{"formula": "Mg3N2", "sg": "P-3m1", "xc": "optB88-vdW", "reciprocal of the direction-averaged inverse hole effective mass [m_0]": 0.392}
{"formula": "C₃₂H₃₄N₂O₂Te₂", "sg": "No. 2", "xc": "r2SCAN+D3(BJ)", "remark": "doubtful", "reciprocal of the direction-averaged inverse hole effective mass [m_0]": 2.845}
{"formula": "AlGaTe2", "sg": "Cm", "case": "+1.5% biaxial strain in the (001) plane", "xc": "TM", "reciprocal of the direction-averaged inverse hole effective mass [m_0]": 0.312}
{"formula": "gallium orthoniobate", "sg": "No. 12", "xc": "DFT-PBEsol", "remark": "doubtful", "reciprocal of the direction-averaged inverse hole effective mass [m_0]": 2.387}
{"formula": "carbon dioxide", "sg": "No. 136", "case": "under 2 GPa", "xc": "DFT (LDA)", "remark": "doubtful", "reciprocal of the direction-averaged inverse hole effective mass [m_0]": 2.193}
{"formula": "YInOS2", "sg": "P4/nmm", "xc": "LAK", "reciprocal of the direction-averaged inverse hole effective mass [m_0]": 0.857}
{"formula": "Ag₂AlBiO₄", "sg": "No. 10", "xc": "DFT-r2SCAN", "remark": "doubtful", "reciprocal of the direction-averaged inverse hole effective mass [m_0]": 0.838}
{"formula": "PNO2F6", "sg": "C2/m", "case": "+2% biaxial strain in the (001) plane", "xc": "r2SCAN+D3(BJ)", "remark": "doubtful", "reciprocal of the direction-averaged inverse hole effective mass [m_0]": 9.236, "strain energy Es [meV/atom]": -0.122}
{"formula": "CF₃I", "sg": "No. 64", "xc": "rVV10", "remark": "doubtful: this method may have relaxed the cell to another structure than the given one", "reciprocal of the direction-averaged inverse hole effective mass [m_0]": 1.623}
{"formula": "Bi₂LaInO₆", "sg": "No. 146", "xc": "DFT-r2SCAN", "remark": "doubtful", "reciprocal of the direction-averaged inverse hole effective mass [m_0]": 4.037}
{"formula": "MgCd2Hg2Te5", "sg": "Imm2", "case": "+1.5% biaxial strain in the (001) plane", "xc": "DFT-PBEsol", "remark": "doubtful: the gap is so narrow that the bands may be inverted", "reciprocal of the direction-averaged inverse hole effective mass [m_0]": 0.079}
{"formula": "Pb3Mg3S2Se4", "sg": "P-3m1", "xc": "HLE16", "reciprocal of the direction-averaged inverse hole effective mass [m_0]": 0.326}
{"formula": "CaGeS2O8", "sg": "R-3m", "xc": "SCAN", "reciprocal of the direction-averaged inverse hole effective mass [m_0]": 1.365}
{"formula": "Ce₂HfO₆", "sg": "No. 164", "case": "under uniaxial strain of -3% in the [0001] direction, other dimensions fixed", "xc": "DFT-PBEsol", "reciprocal of the direction-averaged inverse hole effective mass [m_0]": 1.684, "strain energy Es [meV/atom]": 11.42, "uniaxial stress (tension positive) [GPa]": -9.878}
{"formula": "Hg₆TeS₃Se₂", "case": "two-dimensional structure, strained +2.4% along both in-plane axes", "xc": "SCAN", "reciprocal of the direction-averaged inverse hole effective mass [m_0]": 0.246}
{"formula": "Rb₂CaSnTe₄", "sg": "No. 121", "xc": "AK13", "remark": "doubtful", "reciprocal of the direction-averaged inverse hole effective mass [m_0]": 1.366}
{"formula": "Rb2CaMgSb2", "sg": "P-4m2", "case": "+1% uniaxial strain along [001], other dimensions held", "xc": "DFT-PBEsol", "remark": "doubtful", "reciprocal of the direction-averaged inverse hole effective mass [m_0]": 0.811}
{"formula": "C₂F₆Hg₂O₆Se₂", "sg": "No. 2", "case": "under 1.5 GPa", "xc": "r2SCAN+D4", "remark": "doubtful", "reciprocal of the direction-averaged inverse hole effective mass [m_0]": 3.209}
{"formula": "C4H10N4O2", "sg": "P21/c", "xc": "r2SCAN+D3(BJ)", "remark": "doubtful", "reciprocal of the direction-averaged inverse hole effective mass [m_0]": 5.311}
{"formula": "YGaBr6", "sg": "Fm-3m", "xc": "DFT-PBEsol", "remark": "doubtful", "reciprocal of the direction-averaged inverse hole effective mass [m_0]": 1.156}
{"formula": "BaSi₇P₁₀", "sg": "No. 1", "case": "(001) in-plane biaxial strain of +1.6%", "xc": "DFT-PBEsol", "remark": "doubtful", "reciprocal of the direction-averaged inverse hole effective mass [m_0]": 1.036}
{"formula": "NaAgGaAlO₄", "sg": "No. 5", "xc": "DFT-PBEsol", "reciprocal of the direction-averaged inverse hole effective mass [m_0]": 3.184, "relative energy vs. the I-4 ordering with 100% heteroatomic pairs [meV/atom]": -2.837}
{"formula": "magnesium monoxide", "sg": "No. 221", "case": "under 8 GPa", "xc": "DFT-PBEsol", "reciprocal of the direction-averaged inverse hole effective mass [m_0]": 1.108}
{"formula": "silver selenogallate", "sg": "No. 72", "xc": "rev-vdW-DF2", "remark": "doubtful", "reciprocal of the direction-averaged inverse hole effective mass [m_0]": 0.770}
{"formula": "In₄Al₃P₂As₅", "sg": "No. 160", "xc": "DFT-PBEsol", "reciprocal of the direction-averaged inverse hole effective mass [m_0]": 0.134}
{"formula": "BaIn₂SnO₆", "sg": "No. 148", "case": "cell parameters taken from SrIn₂SnO₆", "xc": "DFT-HSE06", "remark": "doubtful", "reciprocal of the direction-averaged inverse hole effective mass [m_0]": 1.907}
{"formula": "C₂H₂N₆O₄", "sg": "No. 14", "case": "under 4 GPa", "xc": "EV93", "remark": "doubtful", "reciprocal of the direction-averaged inverse hole effective mass [m_0]": 5.320}
{"formula": "LiYPo₂", "sg": "No. 166", "xc": "LDA (VWN)", "reciprocal of the direction-averaged inverse hole effective mass [m_0]": 0.239}
{"formula": "Y₂H₂BrI₃", "sg": "No. 164", "case": "ordered P-3m1 structure with 20% unlike-atom pairs", "xc": "GLLB-SC", "reciprocal of the direction-averaged inverse hole effective mass [m_0]": 1.263}
{"formula": "SbGaF6", "sg": "R-3", "xc": "DFT-PBEsol", "remark": "doubtful: two programs disagree under PBEsol", "reciprocal of the direction-averaged inverse hole effective mass [m_0]": 1.981}
{"formula": "CdBe₃S₃Se", "sg": "No. 38", "xc": "LAK", "reciprocal of the direction-averaged inverse hole effective mass [m_0]": 0.550}
{"formula": "C₁₀H₁₆N₂S₂", "sg": "No. 2", "case": "under 1 GPa", "xc": "r2SCAN+D3(BJ)", "reciprocal of the direction-averaged inverse hole effective mass [m_0]": 1.619}